- AgAuSc in I4mm, no. 107: HISS DOS within ~0.2 eV of EF 0.280 states/eV per atom, ⟨vF⟩ 6.825 10⁵ m/s
- Sr2NBr in R3m: v2-sregTM (remark: doubtful) mh* (harmonic average over directions) 3.572 mₑ
- As₄Ga₄InSb in Cm, no. 8: PET-OMAD-S (machine-learned potential) ΘD (elastic) 273.6 K
- V6WSi in Pm-3: DFT-PBEsol ΔHf -0.24 eV atom⁻¹
- Au₂CaPd₃ in P6/mmm, no. 191: PET-OMat-S (machine-learned potential) single-crystal elastic constant C44 38.88 GPa, VRH Poisson's ratio 0.325, polycrystalline longitudinal sound velocity 3.890 km s⁻¹, S-wave velocity of the polycrystalline material 1.980 km s⁻¹, ΘD (elastic) 245.7 K
- BeBr₃IZn in P1, no. 1: DFT (LDA) (remark: doubtful: it includes the strain energy of another functional's geometry) mixing enthalpy with respect to I222 BeZnI₄ and I222 BeZnBr₄ 4.859 meV atom⁻¹
- Cd₂KMg₂Sb₃ in R3̄m, no. 166: DFT-HSE06 volume 30.9 Å^3/atom
- Na3VS3Se in R3m, on the lattice of Ag3VS3Se: DSH computed Eg 4.71 eV
- LaLuO₆Y₂ in P3m1, no. 156: DFT-PBEsol computed minimum vertical band gap 4.111 eV
- P₄ScY₂Zr in P2/m, no. 10: DFT-PBEsol room-temperature resistivity 16.1 μΩ cm
- CuGaRhTi in F4̄3m, no. 216, under biaxial strain of -1.2% in the (111) plane: DFT-HSE06 (remark: without LO-TO splitting) maximum zone-center phonon frequency (no LO-TO splitting) 252 1/cm
- CSi₃ in P6̄m2, no. 187, under biaxial strain of +1.5% in the (0001) plane: DFT-HSE06 DOS within ~0.2 eV of EF 0.085 states/eV per atom, E(ε) − E(0) 5.517 meV atom⁻¹, average in-plane stress (σxx + σyy)/2 (tensile > 0) 3.834 GPa